First-principles data

amorphous indium gallium zinc oxide with an atomic ratio of In:Ga:Zn = 1:4:1, O atom (bonded to 3 Ga; 3.13 Å from the defect) at an O vacancy holding one H (charge -1; as H on metal; the missing O was bonded to 2 Ga and 1 Zn; nearest metals Ga at 1.3 Å, Ga at 1.7 Å, Zn at 2.1 Å, Ga at 3.0 Å and Ga at 3.5 Å)
functional: HSE06 on r²SCAN geometries
remark: such values missed their lab check; a learned potential made the glass; metals trap two of the electrons, and in HSE06 such forms are almost never as stable as charge +1
oxygen-17 quadrupolar coupling C_Q: 5.70 MHz

3C-SiC (F-43m) with Ti on 1.56% of the Si sites (7.6×10²⁰ cm⁻³), periodic array of neutral dopants, at the undoped r2SCAN lattice, no spin-orbit coupling
functional: HSE06 on r²SCAN geometries
remark: not checked against measurements
centroid of the second-lowest Ti d resonance in the conduction band, measured from the valence band maximum: 5.36 eV
lowest energy of the second-lowest Ti d-like level lying in the conduction band, measured from the valence-band maximum: 5.36 eV
highest energy of the second Ti d-like level from the bottom in the conduction band above the top of the valence band: 5.36 eV
filling of the second-lowest Ti d level in the conduction band: 0.0 %
fraction on the titanium atom of the second-lowest Ti d level in the conduction band: 29 %

dissociation of gaseous WF5(OH) into WF5 and OH
functional: CCSD(T)//ωB97X-D3(BJ)
remark: not checked against measurements
energy required to break the bond at T = 0 K: 4.12 eV

intermediate in the gas-phase ligand-exchange reaction MoBr4 + AlI3 → MoBr3I + AlBrI2, triplet state, old and new bonds both present
functional: PBE0-D3(BJ)//ωB97X-D3(BJ)
remark: not checked against measurements
ΔH_298 with respect to the isolated reactants: -81.3 kJ mol⁻¹

ScPtGa [Pnma, #62], monocrystalline with (011) top facet, current flow in the plane of that facet and normal to [100], zero surface specularity
functional: r²SCAN + a Boltzmann size-effect model
remark: not checked against measurements; its bulk resistivity comes from a calculation that missed its lab check
electrical resistivity at T = 295 K for a square cross-section interconnect line with 5 nm width: 77.4 μΩ-cm
electrical resistivity at T = 295 K for a square cross-section interconnect line with 10 nm width: 57.2 μΩ-cm
electrical resistivity at T = 295 K for a square cross-section interconnect line with 20 nm width: 47.2 μΩ-cm

Si, (Al(Si) + Fe(i)) complex, defect charge +1, Cs point symmetry
functional: r²SCAN
Al–Si separation averaged over 2 neighbours of the defect's aluminum atom (64-site supercell, single-k-point sampling): 2.407 Å
total spin magnetic moment: 4 Bohr magnetons

α-cristobalite SiO2(101) with 2.4 OSiMe3 and 2.4 OH per nm², N atom (in a molecule with no bond to the surface; bonded to 2 C and Hf; one of 4 alike) of intact adsorbed Hf(NEt2)4, coverage 0.61 per nm²
functional: r²SCAN on r²SCAN+rVV10 geometries
remark: one of several forms of this termination
ground-state Bader charge of N: -1.30 e
Bader charge of N with the core hole (hole charge included): -1.21 e
Bader electrons gained by the adsorbate upon core-hole creation (overestimates the charge transfer): 0.05
initial-state N 1s CLS range over like atoms (max − min): 0.16 eV

ordered Hf0.5Zr0.5O2 [Pc, #7], V(Hf) defect, total magnetic moment 0 μB for q = -2 and 1 μB for q = -3, metastable configuration at q = -3
functional: HISS
remark: a lower electronic state was found; one charge is never the lowest (negative U); one vibration describes it poorly; from an extrapolated curve; such barriers missed their lab check, and real ones can be far lower
classical electron-capture energy barrier from the crossing of the configuration-coordinate curves, initial charge -2: 0.15 eV
Marcus-theory energy barrier to electron capture, initial charge -2: 0.01 eV

a shorted capacitor of wurtzite Al0.67Sc0.33N (0001) between Pt(111) electrodes, 8 cation planes thick, ordered alloy with zigzag chains of the rarer cation, fcc Pt strained to fit the film, abrupt single-domain model, with Ti in place of the metal of the electrode's first plane at its top interface, polarized toward the top interface, at the interface that the polarization points away from
functional: r²SCAN+rVV10
remark: not checked against measurements; an electrode reconstructed
number of contacts per unit area between film Al and electrode Pt atoms: 21.7 per nm²
shortest contact distance between film Al and electrode Pt atoms: 2.99 Å
mean contact distance between the film's aluminum and the electrode's platinum atoms: 3.03 Å

reaction Al(C2H5)2(Cp)* → Al(C2H5)2* + (Cp)* on Al/Rh-terminated RhAl(110)
functional: harmonic transition-state theory on optB88-vdW//rev-vdW-DF2
remark: the same calculation in rev-vdW-DF2 missed its lab check on barriers; an adsorbate's ring lies on the surface, and has nearly left its metal
base-10 logarithm of the forward reaction rate constant in s⁻¹ at 200 °C: 8.5
base-10 logarithm of the forward reaction rate constant in s⁻¹ at 300 °C: 9.6
base-10 logarithm of the forward reaction rate constant in s⁻¹ at 400 °C: 10.3

the reaction N2H4* → 2 NH2* on Rh(111) precovered with 1.3 (Cp) per nm², 1.57 nm² cell
functional: rev-vdW-DF2
remark: this method missed its lab check on clean surfaces' barriers; any barrier to entering the layer is left out
ETS − E(gas-phase reactant): -0.96 eV

reaction SiH(SiH3)2-SiH3 + HF2⁻ (Si-Si cleavage, aqueous, Si cluster model), 2 added explicit waters, c(etchant) = 1 mol/L, along the associative path
functional: ωB97M-V/C-PCM//B3LYP-D4
remark: this method missed its lab check
Gibbs free energy change from the separated reactants to the product complex at 25 °C: -52.4 kJ mol⁻¹

surface reaction CH3CH(CH3)OH* → CH3CH(CH3)O* + H* over Ru(0001) in the presence of 2.5 adsorbed acac groups per nm², 1.59 nm² cell, acac: acetylacetonate
functional: rev-vdW-DF2
remark: this method missed its lab check on clean surfaces' barriers; the barrier may be too high, as the path starts above the reactants' lowest state
activation barrier relative to the adsorbed reactant: 0.91 eV

sapphire (Al2O3), (F(O) + Zn(Al)) complex, charge -1, spin 1/2, about C1 symmetry, nucleus: F with 2 Al at 1.75 to 2.10 Å and 1 Zn at 2.06 Å, part of the defect, 2.06 Å from the atom with the most spin
functional: DD-PBE0 on HSE06 geometries
remark: this charge is never the stable one
isotropic ¹⁹F hyperfine coupling constant: 1961 MHz
axial component b of the fluorine-19 hyperfine interaction (A∥ = a_iso + 2b): 158 MHz
spin density integrated over the atom's Voronoi cell: 0.155 electrons

interstitial C at the coincidence interface of C54 TiSi2(001) with N-terminated TiN(111), one solute atom per 1.38 nm², matched at 7:19 surface cells, rotated by 4.2°, TiN strained by -3.1% and -3.6%, with a the shortest axis and c the longest
functional: RPBE
remark: the same calculation in r2SCAN missed its lab check; an idealized interface, with no sites tried inside the TiN; may depend strongly on the coverage; the host has moments that may be an artifact; the conductor would break within itself first; the fracture surfaces are metastable
Rice-Wang strengthening energy per solute atom (positive = strengthening, negative = embrittling), solute remaining on the TiSi2 surface: -0.69 eV

gas-phase reaction Hf(CH3O)3Cp + SiH(OSiH3)3 → HfH(CH3O)3 + Si(OSiH3)3(cyclo[CHCHCHCHCH]), second reactant: a molecular model of a hydride; surface modeled: silica
functional: r²SCAN-D4//ωB97X-D3(BJ)
remark: not checked against measurements; the saddle lies below the separated products; another of the model's groups binds in the highest saddle, which may lie too low
activation enthalpy ΔH‡ at 298 K for the singlet pathway from isolated reactants: 90.9 kJ mol⁻¹

diffusion of In along the coincidence interface between Ir(111) and Ti-terminated TiN(111), 16:13 heterointerface supercell, azimuthal angle 13.9°, misfit strain of 0.8% and 0.8% accommodated in TiN
functional: r²SCAN
remark: this method missed its lab check; an idealized interface
relative stability of substitutional In (energy above the lowest-energy In state there): 0.00 eV

InGaZnO4 [P2/m, #10], (Hf(In) + V(Ga)) complex, ordered-cation cell, In site, coordination number 6 (O), d_avg = 2.19 Å, M = 1 μB (q = +1), M = 2 μB (q = 0), metastable at q = +1
functional: DD-r²SCAN
remark: may be a broken-symmetry spin state; one charge is never the lowest (negative U); such values missed their lab check
Franck–Condon shift dFC in charge state +1, from the geometry of charge state 0: 0.98 eV
S (q = +1, from the q = 0 geometry): 31
effective vibrational quantum ħΩ at charge +1 along the generalized coordinate Q between charge states +1 and 0: 27 meV
Franck–Condon shift dFC in charge state 0, from the geometry of charge state +1: 1.26 eV
S (q = 0, from the q = +1 geometry): 37
effective vibrational quantum ħΩ at charge 0 along the generalized coordinate Q between charge states +1 and 0: 30 meV

a-GaZnO (Ga:Zn = 5:1), Ga atom (bonded to 4 O; 3.78 Å from the defect) at an O vacancy holding one H (charge +1; as H on metal; the missing O was bonded to 3 Ga; nearest metals Ga at 1.7 Å, Ga at 1.8 Å, Ga at 2.6 Å, Ga at 3.3 Å and Ga at 3.4 Å)
functional: r²SCAN
remark: such values missed their lab check; a learned potential made the glass; includes a lasting rearrangement of the glass
nuclear quadrupole coupling constant C_Q of ⁷¹Ga: -20.7 MHz
electric field gradient asymmetry parameter: 0.65

rutile GeO2 [P42/mnm], interstitial W, in the lowest form on its migration path
functional: r²SCAN
remark: a rival form or path lies close; the supercell may bias an open shell's anisotropy; not checked against measurements
minimum eigenvalue of the elastic dipole tensor P(q = +3), electron chemical potential at the VBM (positive for a defect that expands the host): 40.3 eV
elastic dipole tensor, middle principal component, q = +3, EF at VBM, positive if the defect expands the lattice: 49.0 eV
highest elastic dipole principal value for the defect with charge +3, Fermi level at the top of the valence band (expansion positive): 56.9 eV

NbC [Fm-3m], Os migration by the vacancy mechanism, on Nb's site, paired with a vacancy of Nb
functional: PBEsol on r²SCAN geometries
remark: not checked against measurements; the ideal crystal is unstable in this method; activation energies built on it missed their lab check
barrier to long-range 3D migration: 4.57 eV
maximum saddle-point energy of the dopant-moving jumps, with the lowest dopant–vacancy pair as zero: 3.15 eV

wurtzite GaN with Mg on 4.17% of the cation sites and Ge on 4.17% of the cation sites, stress-free, one quasi-random Ga44Mg2Ge2N48 cell, uniform polarization reversal through the layered hexagonal structure
functional: r²SCAN+rVV10
remark: not checked against measurements
polarisation switching barrier: 469.0 meV per formula unit
end-point energy difference of the switching path (final minus initial) at fixed dopant arrangement: 0.5 meV per formula unit
spontaneous polarization Ps (half the switched charge along c): 133.7 μC/cm²

Co(Me-amd)2 adsorbed on Si-terminated CoSi2(111) precovered with 8.1 H per nm², 1.49 nm² cell, Me-amd: N,N'-dimethylacetamidinate
functional: rev-vdW-DF2
remark: this method missed its lab check on clean surfaces; it may split as it lands; the layer has a lower arrangement that the search missed
Ead (negative = bound): -4.30 eV

Al2O3 on As-terminated In0.5Ga0.5As(001), added O atom (bonded to 1 Al at 1.72 Å and 1 Ga at 1.81 Å with an angle of 137°; 0.7 Å into the In0.5Ga0.5As from the interface) at an As dangling bond (backed by one Al, one Ga and one In) with O in place of the As (charge 0; 0.7 Å into the In0.5Ga0.5As from the interface) in a stack
functional: HSE06 ΔSCF
remark: atoms' shifts narrowly missed their lab check; one small model of the interface; the alloy is an ordered stand-in; includes this model's interface dipole
ΔEB(O 1s) referenced to the average line position inside the a-Al2O3 layer without the defect: -2.64 eV

RhSi [Pnma, #62], molybdenum diffusing by the vacancy mechanism, Rh-site species + V_Rh pair, cell setting with b < a < c
functional: optB86b-vdW on r²SCAN geometries
remark: the same calculation in r2SCAN missed its lab check; an upper bound
Q at fixed vacancy concentration: 2.40 eV

HfO2(-111) (monoclinic, hydroxylated, 2.3 terminal OH nm⁻² + 2.3 bridging OH nm⁻²), Co atom (in C5H5Co; bonded to 5 C, and to 2 O of the surface) of the adsorbed product of the step O-H* + CoCp2 → O-Co(C5H5)* + CpH, surface coverage 0.76 nm⁻²
functional: r²SCAN+rVV10
remark: the product may have lower forms
minimum bond distance r_min(Co–C): 2.03 Å
longest Co–C bond length: 2.11 Å
min. Co-O bond length (to surface): 1.83 Å
longest Co–O(surf) bond length: 1.93 Å
height h above the top non-H atom of the adsorbate-free slab: 0.5 Å

amorphous indium gallium zinc oxide with an atomic ratio of In:Ga:Zn = 3:2:1, H atom (of a hydroxyl; nearest O at 1.002 and 1.54 Å; its O has Ga at 1.90 Å (which has 5 O), Zn at 1.95 Å (4 O), In at 2.65 Å (6 O)) at interstitial H (charge -1; as a hydroxyl; nearest metals Ga at 2.4 Å, Ga at 2.5 Å, Zn at 2.5 Å, In at 2.7 Å and In at 2.7 Å)
functional: HSE06 on r²SCAN geometries
remark: such values missed their lab check, which had only other elements; a learned potential made the glass; it may ionize in a larger cell; metals trap two of the electrons, and in HSE06 such forms are almost never as stable as charge +1
C_Q (e²qQ/h) of ²H: 0.179 MHz
electric field gradient asymmetry parameter: 0.12

clean β-Si3N4(10-10) surface, surface N atom (bonded to 4 Si; 1.9 Å below the adsorbate-free surface's top heavy atom) beside intact adsorbed Hf(NMe2)4, surface coverage 0.76 nm⁻²
functional: r²SCAN on r²SCAN+rVV10 geometries
remark: at best metastable, as a reacted form is lower; a bond of the surface opens
ground-state Bader charge of N: -2.29 e
Bader charge of N with the core hole (hole charge included): -1.75 e

amorphous indium gallium zinc oxide with an atomic ratio of In:Ga:Zn = 2:3:1, Ga atom (bonded to 5 O at 1.85 to 2.29 Å), defect-free quenched configuration #8
functional: LAK on r²SCAN geometries
remark: such values missed their lab check; a learned potential made the glass
nuclear quadrupole coupling constant C_Q of ⁷¹Ga: 26.1 MHz

gaseous POF, name: fluorooxophosphorus
functional: G0W0@ωB97X-D3(BJ)//ωB97X-D3(BJ)
IE of occupied level 1, numbered from the top with degenerate levels merged: 12.2 eV
IE of occupied level 2, numbered from the top with degenerate levels merged: 13.8 eV
IE of occupied level 3, numbered from the top with degenerate levels merged: 16.6 eV
IE of occupied level 4, numbered from the top with degenerate levels merged: 17.4 eV

a single Co adatom on Au(100)
functional: RPBE
remark: the same calculation in r2SCAN+rVV10 missed its lab check on barriers
lowest hopping diffusion barrier: 0.899 eV
exchange diffusion barrier with a surface atom: 0.130 eV

gas-phase ligand exchange between TiI4 and Ga(CH3)3 to form Ti(CH3)I3 and Ga(CH3)2I
functional: ωB97M-V//ωB97X-D3(BJ)
Eckart tunnelling factor κ at 100 °C for the highest TS: 1
Eckart tunnelling factor κ at 200 °C for the highest TS: 1
Eckart tunnelling factor κ at 300 °C for the highest TS: 1
Eckart tunnelling factor κ at 400 °C for the highest TS: 1